DFT results

β-Si3N4 (P63/m) (at 15 GPa) was studied in GGA-PBEsol, where its lowest zone-centre optic mode frequency (negative when imaginary) equals 161.0 cm^-1.
BiCu2SbS4 (#11) was studied in PET-OMat-S+D3(BJ) (machine-learned potential), where its lowest zone-centre optic mode frequency (negative when imaginary) equals 27.53 cm^-1.